Calculated properties

Y4Te2Se3 (No. 164) / vdW-DF3-opt2 / ρ_calc: 5.70 g/cm³ / energy above the convex hull of competing phases: 87 meV per atom / density of states at the Fermi energy: 0.28 per eV per atom
PtSbSe (No. 198) / r2SCAN+rVV10 / bulk elastic modulus: 113 GPa
Ca2SnSiO4Br2 (No. 2) / r2SCAN+rVV10 / rigidity modulus: 14 GPa / E-modulus: 38 GPa
Ga3AsS3 (No. 8) / a fit to the RPA's screening (on r2SCAN's bands) / screening wave vector: 1.23 Å⁻¹
CuGaSi2As4 (No. 121) / HSE06 / theoretical E_gap: 0.60 eV
HgHfV2O8 (No. 14), temperature: 300 / Boltzmann equation in PET-MAD, on a structure that the potential relaxed and DFT didn't / mean phonon thermal conductivity κph at 300 K from the Peierls-Boltzmann equation with a learned interatomic potential: 2.22 W/mK / lattice contribution to the thermal conductivity at 300 K, maximum over all directions (Boltzmann transport, machine-learnt potential): 2.47 W/mK / lowest directional lattice thermal conductivity at 300 K from the Boltzmann transport equation with a machine-learning interatomic potential: 1.98 W/mK / lattice thermal conductivity anisotropy ratio κ_max/κ_min at 300 K (BTE, machine-learned potential): 1.25 / average isotopically pure lattice thermal conductivity at 300 K (BTE, machine-learning potential): 2.23 W/mK / avg. phonon linewidth/frequency (300 K, BTE, ML potential): 2.76 %
Rb3CuO2F2 (130) surface (No. 63) / r2SCAN+rVV10 / surface energy per unit area: 0.40 J m⁻²
Rb2Ba6Pd (P-3m1) / optB86b-vdW / theoretical E_gap: 0.00 eV